Simulation summary

tetragonal Al6 Cu2 Pt3 Ru1 (I4mm, #107) / HISS (remark: doubtful: the cell and its end members may not have kept one structure) / mixing energy relative to Ru₂CuAl₃ and Pt₂CuAl₃ in the P4/mmm structure: -14.30 meV atom⁻¹
Ru3PtCu2Al6 (I4mm) / optB86b-vdW (remark: doubtful: it includes the strain energy of another functional's geometry) / mixing energy relative to Ru₂CuAl₃ and Pt₂CuAl₃ in the P4/mmm structure: -21.31 meV atom⁻¹